First-principles data

[r2SCAN+rVV10] (Mg, Hf)-codoped w-AlN with Mg on 8.33% and Hf on 8.33% of cation sites, (0001) film, +3% biaxial strain, one Al₄₀Mg₄Hf₄N₄₈ SQS, single-domain (remark: not checked against measurements): piezoelectric stress coefficient e33 = 2.78 C m⁻², piezoelectric stress coefficient e31 = -0.53 C m⁻², piezoelectric stress coefficient e15 = -0.11 C m⁻², piezoelectric stress constant e31,f of a clamped thin film = -2.02 C m⁻²
[r²SCAN] La-doped wurtzite Zn₀.₆₇Mg₀.₃₃O with La on 12.5% of cation sites and charge-compensating vacancies on 6.25% of cation sites, stress-free, Zn₂₃Mg₁₆La₆O₄₈ SQS supercell, one configuration, monodomain (remark: not checked against measurements): piezoelectric stress coefficient e33 = 1.36 C m⁻², piezoelectric stress coefficient e31 = -0.21 C m⁻², piezoelectric stress coefficient e15 = -0.33 C m⁻², piezoelectric stress constant e31,f of a clamped thin film = -0.87 C m⁻²
[r²SCAN] polar orthorhombic (Pca21) ZrO2 with Te on 6.25% of the cation sites, stress-free, one quasi-random Zr30Te2O64 cell, single domain, axis 1 the long one and 3 along the polarization as counted from fluorite (remark: not checked against measurements): piezoelectric stress coefficient e33 = -1.02 C m⁻², piezoelectric stress coefficient e31 = -1.83 C m⁻², piezoelectric stress coefficient e32 = -1.48 C m⁻², piezoelectric stress coefficient e15 = -0.31 C m⁻², piezoelectric stress coefficient e24 = 0.73 C m⁻²
[GGA-PBEsol] polar orthorhombic (Pca21) HfO2 with La on 12.5% of the cation sites and compensating vacancies on 3.12% of the O sites, (001) film at -2% biaxial strain, one quasi-random Hf28La4O62 cell, single domain, axis 1 the long one and 3 along the polarization as counted from fluorite (remark: not checked against measurements; the polar phase is strongly distorted): piezoelectric stress coefficient e33 = 0.27 C m⁻², piezoelectric stress coefficient e31 = 0.70 C m⁻², piezoelectric stress coefficient e32 = -0.85 C m⁻², piezoelectric stress coefficient e15 = 0.50 C m⁻², piezoelectric stress coefficient e24 = 1.18 C m⁻²
[r²SCAN] (Mg, Zr)-codoped w-AlN with Mg on 16.7% and Zr on 16.7% of cation sites, (0001) film, -3% biaxial strain, one Al₃₂Mg₈Zr₈N₄₈ SQS, single-domain (remark: not checked against measurements): piezoelectric stress coefficient e33 = 1.51 C m⁻², piezoelectric stress coefficient e31 = -0.76 C m⁻², piezoelectric stress coefficient e15 = -0.55 C m⁻², piezoelectric stress constant e31,f of a clamped thin film = -1.35 C m⁻²
[LDA] La-doped wurtzite Al₀.₈₃Sc₀.₁₇N with La on 4.17% of cation sites, stress-free, Al₃₈Sc₈La₂N₄₈ SQS supercell, one configuration, monodomain (remark: not checked against measurements): piezoelectric stress coefficient e33 = 2.01 C m⁻², piezoelectric stress coefficient e31 = -0.71 C m⁻², piezoelectric stress coefficient e15 = -0.42 C m⁻², piezoelectric stress constant e31,f of a clamped thin film = -1.67 C m⁻²
[r²SCAN] Lu-doped wurtzite AlN with Lu on 33.3% of cation sites, (0001) film, 0% biaxial strain, one Al₃₂Lu₁₆N₄₈ SQS, single-domain (remark: not checked against measurements): piezoelectric stress coefficient e33 = 2.09 C m⁻², piezoelectric stress coefficient e31 = -0.71 C m⁻², piezoelectric stress coefficient e15 = -0.29 C m⁻², piezoelectric stress constant e31,f of a clamped thin film = -1.85 C m⁻²
[LDA] wurtzite Ga0.75Sc0.25N with Y on 2.08% of the cation sites, stress-free, one quasi-random Ga35Sc12YN48 cell, single domain (remark: not checked against measurements): piezoelectric stress coefficient e33 = 1.67 C m⁻², piezoelectric stress coefficient e31 = -0.56 C m⁻², piezoelectric stress coefficient e15 = -0.31 C m⁻², piezoelectric stress constant e31,f of a clamped thin film = -1.37 C m⁻²
[r2SCAN+rVV10] (Sr, Zr)-codoped w-GaN with Sr on 4.17% and Zr on 4.17% of cation sites, stress-free, Ga₄₄Sr₂Zr₂N₄₈ SQS supercell, one configuration, monodomain (remark: not checked against measurements): piezoelectric stress coefficient e33 = 0.98 C m⁻², piezoelectric stress coefficient e31 = -0.45 C m⁻², piezoelectric stress coefficient e15 = -0.33 C m⁻², piezoelectric stress constant e31,f of a clamped thin film = -0.75 C m⁻²
[r²SCAN] w-AlN:Sc with Sc at 41.7% of cation sites, located in every other (0001) cation plane, relaxed lattice, Al₂₈Sc₂₀N₄₈ simulation cell, single ferroelectric domain: piezoelectric stress coefficient e33 = 1.87 C m⁻², piezoelectric stress coefficient e31 = -0.57 C m⁻², piezoelectric stress coefficient e15 = -0.29 C m⁻², piezoelectric stress constant e31,f of a clamped thin film = -1.67 C m⁻²
[r²SCAN] wurtzite AlN with Zn on 16.7% of the cation sites and V on 8.33% of the cation sites, stress-free, one quasi-random Al36Zn8V4N48 cell, single domain (remark: not checked against measurements; the gap is narrow, which makes responses unsure): piezoelectric stress coefficient e33 = 1.33 C m⁻², piezoelectric stress coefficient e31 = -0.45 C m⁻², piezoelectric stress coefficient e15 = -0.21 C m⁻², piezoelectric stress constant e31,f of a clamped thin film = -0.88 C m⁻²
[r²SCAN] (Zn, Zr)-codoped w-AlN with Zn on 8.33% and Zr on 8.33% of cation sites, (0001) film, +3% biaxial strain, one Al₄₀Zn₄Zr₄N₄₈ SQS, single-domain (remark: not checked against measurements): piezoelectric stress coefficient e33 = 2.44 C m⁻², piezoelectric stress coefficient e31 = -0.43 C m⁻², piezoelectric stress coefficient e15 = -0.11 C m⁻², piezoelectric stress constant e31,f of a clamped thin film = -1.53 C m⁻²
[r2SCAN+rVV10] (Na, B)-codoped w-ZnO with Na on 4.17% and B on 4.17% of cation sites, stress-free, Zn₄₄Na₂B₂O₄₈ SQS supercell, one configuration, monodomain (remark: not checked against measurements): piezoelectric stress coefficient e33 = 1.26 C m⁻², piezoelectric stress coefficient e31 = -0.61 C m⁻², piezoelectric stress coefficient e15 = -0.51 C m⁻², piezoelectric stress constant e31,f of a clamped thin film = -1.26 C m⁻²
[r²SCAN] N-substituted o-Hf₀.₅Zr₀.₅O₂ (Pca2₁, polar) with N on 3.12% of anion sites and compensating vacancies on 1.56% of O sites, (001) film with εxx = εyy = 0% in the film plane, one quasirandom Hf₁₆Zr₁₆O₆₁N₂ supercell, monodomain, index 1 for the long axis, index 3 for the polarization direction relative to fluorite (remark: not checked against measurements): piezoelectric stress coefficient e33 = -1.02 C m⁻², piezoelectric stress coefficient e31 = -1.55 C m⁻², piezoelectric stress coefficient e32 = -1.44 C m⁻², piezoelectric stress coefficient e15 = -0.23 C m⁻², piezoelectric stress coefficient e24 = 0.65 C m⁻²
[GGA-PBEsol] wurtzite AlN with Ga on 16.7% of the cation sites and Lu on 16.7% of the cation sites, stress-free, one quasi-random Al32Ga8Lu8N48 cell, single domain (remark: not checked against measurements): piezoelectric stress coefficient e33 = 1.73 C m⁻², piezoelectric stress coefficient e31 = -0.63 C m⁻², piezoelectric stress coefficient e15 = -0.33 C m⁻², piezoelectric stress constant e31,f of a clamped thin film = -1.37 C m⁻²
[GGA-PBEsol] Pca2₁ Hf₀.₅Zr₀.₅O₂ with 6.25% Ce on the cation sites, (111) film with εxx = εyy = +3% in the film plane, one quasirandom Hf₁₅Zr₁₅Ce₂O₆₄ supercell, monodomain, index 1 for the long axis, index 3 for the polarization direction relative to fluorite (remark: not checked against measurements): piezoelectric stress coefficient e33 = -1.87 C m⁻², piezoelectric stress coefficient e31 = -3.41 C m⁻², piezoelectric stress coefficient e32 = -2.38 C m⁻², piezoelectric stress coefficient e15 = -0.50 C m⁻², piezoelectric stress coefficient e24 = 0.80 C m⁻²
[r²SCAN] polar orthorhombic (Pca21) ZrO2 with Ba on 3.12% of the cation sites and compensating vacancies on 1.56% of the O sites, (001) film at +2% biaxial strain, one quasi-random Zr31BaO63 cell, single domain, axis 1 the long one and 3 along the polarization as counted from fluorite (remark: not checked against measurements): piezoelectric stress coefficient e33 = -2.13 C m⁻², piezoelectric stress coefficient e31 = -3.58 C m⁻², piezoelectric stress coefficient e32 = -2.52 C m⁻², piezoelectric stress coefficient e15 = -0.71 C m⁻², piezoelectric stress coefficient e24 = 0.40 C m⁻²
[r²SCAN] wurtzite AlN with Hf on 6.25% of the cation sites and compensating vacancies on 2.08% of the cation sites, (0001) film at -2% biaxial strain, one quasi-random Al44Hf3N48 cell, single domain (remark: not checked against measurements): piezoelectric stress coefficient e33 = 1.23 C m⁻², piezoelectric stress coefficient e31 = -0.66 C m⁻², piezoelectric stress coefficient e15 = -0.46 C m⁻², piezoelectric stress constant e31,f of a clamped thin film = -1.01 C m⁻²
[r2SCAN+rVV10] polar orthorhombic (Pca21) ZrO2, (011) film at 0% biaxial strain, single domain, axis 1 the long one and 3 along the polarization as counted from fluorite (remark: not checked against measurements): piezoelectric stress coefficient e33 = -1.66 C m⁻², piezoelectric stress coefficient e31 = -1.67 C m⁻², piezoelectric stress coefficient e32 = -1.91 C m⁻², piezoelectric stress coefficient e15 = -0.26 C m⁻², piezoelectric stress coefficient e24 = 0.73 C m⁻²
[HSE] (Zn, Si)-codoped w-Al₀.₆₇Sc₀.₃₃N with Zn on 2.08% and Si on 2.08% of cation sites, stress-free, Al₃₀Sc₁₆SiZnN₄₈ SQS supercell, one configuration, monodomain (remark: not checked against measurements): piezoelectric stress coefficient e33 = 2.54 C m⁻², piezoelectric stress coefficient e31 = -0.71 C m⁻², piezoelectric stress coefficient e15 = -0.24 C m⁻², piezoelectric stress constant e31,f of a clamped thin film = -2.33 C m⁻²
[HSE] Nd-doped wurtzite GaN with Nd on 8.33% of cation sites, stress-free, Ga₄₄Nd₄N₄₈ SQS supercell, one configuration, monodomain (remark: not checked against measurements): piezoelectric stress coefficient e33 = 0.96 C m⁻², piezoelectric stress coefficient e31 = -0.46 C m⁻², piezoelectric stress coefficient e15 = -0.31 C m⁻², piezoelectric stress constant e31,f of a clamped thin film = -0.76 C m⁻²
[r²SCAN] Ca-doped wurtzite ZnO with Ca on 41.7% of cation sites, stress-free, Zn₂₈Ca₂₀O₄₈ SQS supercell, one configuration, monodomain (remark: not checked against measurements): piezoelectric stress coefficient e33 = 2.28 C m⁻², piezoelectric stress coefficient e31 = -0.63 C m⁻², piezoelectric stress coefficient e15 = -0.33 C m⁻², piezoelectric stress constant e31,f of a clamped thin film = -2.95 C m⁻²
[LDA] (Mg, Ta)-codoped w-AlN with Mg on 8.33% and Ta on 4.17% of cation sites, stress-free, Al₄₂Mg₄Ta₂N₄₈ SQS supercell, one configuration, monodomain (remark: not checked against measurements): piezoelectric stress coefficient e33 = 1.87 C m⁻², piezoelectric stress coefficient e31 = -0.66 C m⁻², piezoelectric stress coefficient e15 = -0.34 C m⁻², piezoelectric stress constant e31,f of a clamped thin film = -1.37 C m⁻²
[GGA-PBEsol] (Ca, Zr)-codoped w-AlN with Ca on 25% and Zr on 25% of cation sites, stress-free, Al₂₄Ca₁₂Zr₁₂N₄₈ SQS supercell, one configuration, monodomain (remark: not checked against measurements): piezoelectric stress coefficient e33 = 3.01 C m⁻², piezoelectric stress coefficient e31 = -0.53 C m⁻², piezoelectric stress coefficient e15 = -0.30 C m⁻², piezoelectric stress constant e31,f of a clamped thin film = -3.00 C m⁻²
[LDA] (Zn, Hf)-codoped w-Al₀.₇₅Sc₀.₂₅N with Zn on 2.08% and Hf on 2.08% of cation sites, stress-free, Al₃₄Sc₁₂HfZnN₄₈ SQS supercell, one configuration, monodomain (remark: not checked against measurements): piezoelectric stress coefficient e33 = 2.48 C m⁻², piezoelectric stress coefficient e31 = -0.76 C m⁻², piezoelectric stress coefficient e15 = -0.31 C m⁻², piezoelectric stress constant e31,f of a clamped thin film = -2.26 C m⁻²
[r2SCAN+rVV10] Pca2₁ HfO₂ with 12.5% Ce on the cation sites, (001) film with εxx = εyy = 0% in the film plane, one quasirandom Hf₂₈Ce₄O₆₄ supercell, monodomain, index 1 for the long axis, index 3 for the polarization direction relative to fluorite (remark: not checked against measurements): piezoelectric stress coefficient e33 = -1.56 C m⁻², piezoelectric stress coefficient e31 = -1.48 C m⁻², piezoelectric stress coefficient e32 = -1.38 C m⁻², piezoelectric stress coefficient e15 = -0.17 C m⁻², piezoelectric stress coefficient e24 = 0.64 C m⁻²
[LDA] Pca2₁ Hf₀.₅Zr₀.₅O₂ with 12.5% Ti on the cation sites, (001) film with εxx = εyy = 0% in the film plane, one quasirandom Hf₁₄Zr₁₄Ti₄O₆₄ supercell, monodomain, index 1 for the long axis, index 3 for the polarization direction relative to fluorite (remark: not checked against measurements): piezoelectric stress coefficient e33 = -1.88 C m⁻², piezoelectric stress coefficient e31 = -2.13 C m⁻², piezoelectric stress coefficient e32 = -1.93 C m⁻², piezoelectric stress coefficient e15 = -0.39 C m⁻², piezoelectric stress coefficient e24 = 0.85 C m⁻²
[LDA] wurtzite-type ZnO, (0001) film with εxx = εyy = +1% in the film plane, single domain (remark: not checked against measurements): piezoelectric stress coefficient e33 = 1.44 C m⁻², piezoelectric stress coefficient e31 = -0.60 C m⁻², piezoelectric stress coefficient e15 = -0.50 C m⁻², piezoelectric stress constant e31,f of a clamped thin film = -1.39 C m⁻²
[HSE] La-doped, O-deficient Pca2_1 Hf₀.₅Zr₀.₅O₂ with La on 6.25% of cation sites and O vacancies on 1.56% (charge-compensating) plus 1.56% (uncompensated) of the O sites, unstressed, one Hf₁₅Zr₁₅La₂O₆₂ special quasi-random structure, single-domain, long axis labelled 1, positive 3 along the polarization relative to the fluorite parent phase (remark: not checked against measurements): piezoelectric stress coefficient e33 = -1.44 C m⁻², piezoelectric stress coefficient e31 = -1.90 C m⁻², piezoelectric stress coefficient e32 = -1.68 C m⁻², piezoelectric stress coefficient e15 = -0.37 C m⁻², piezoelectric stress coefficient e24 = 0.50 C m⁻²
[r²SCAN] (Zn, Nb)-codoped w-GaN with Zn on 25% and Nb on 12.5% of cation sites, stress-free, Ga₃₀Zn₁₂Nb₆N₄₈ SQS supercell, one configuration, monodomain (remark: not checked against measurements): piezoelectric stress coefficient e33 = 0.98 C m⁻², piezoelectric stress coefficient e31 = -0.35 C m⁻², piezoelectric stress coefficient e15 = -0.19 C m⁻², piezoelectric stress constant e31,f of a clamped thin film = -0.69 C m⁻²
[r²SCAN] polar orthorhombic ZrO₂ (space group 29) with cation-site Lu at 6.25% and compensating O vacancies on 1.56% of the O sublattice, (111) film with εxx = εyy = 0% in the film plane, one quasirandom Zr₃₀Lu₂O₆₃ supercell, monodomain, index 1 for the long axis, index 3 for the polarization direction relative to fluorite (remark: not checked against measurements): piezoelectric stress coefficient e33 = -1.17 C m⁻², piezoelectric stress coefficient e31 = -1.48 C m⁻², piezoelectric stress coefficient e32 = -1.66 C m⁻², piezoelectric stress coefficient e15 = -0.22 C m⁻², piezoelectric stress coefficient e24 = 0.72 C m⁻²
[GGA-PBEsol] O-substituted wurtzite AlN (anion-site fraction 6.25%) with compensating cation vacancies (cation-site fraction 2.08%), (0001) film at 0% biaxial strain, Al47N45O3 cell, single domain (remark: not checked against measurements): piezoelectric stress coefficient e33 = 1.55 C m⁻², piezoelectric stress coefficient e31 = -0.69 C m⁻², piezoelectric stress coefficient e15 = -0.35 C m⁻², piezoelectric stress constant e31,f of a clamped thin film = -1.17 C m⁻²